Simulation summary

Si0.5Ge0.5(100)(2×1) surface with one hydrogen atom bonded to each end of every dimer, surface Si atom (bonded to Si and 2 Ge, and to Si of the adsorbate; level with the adsorbate-free surface's top heavy atom) beside the adsorbed product of the step Si-H* + SiH3(NiPr2) → Si-SiH3* + HNiPr2, at a coverage of 0.82/nm² | r²SCAN ΔSCF on r²SCAN+rVV10 geometries (remark: its lab check passed, but had no case like this; one random arrangement of the alloy; the product may have lower forms) | Si 2p3/2 core-level binding energy (CLBE, from the surface's pre-adsorption vacuum level, aligned to one measured peak) 103.96 eV | silicon 2p3/2 core-electron binding energy shift (ΔCEBE) from the same level in the substrate 0.01 eV | ΔBE_initial(Si 2p3/2) vs. substrate peak -0.10 eV | final-state contribution to the Si 2p3/2 core-level shift relative to the substrate peak 0.11 eV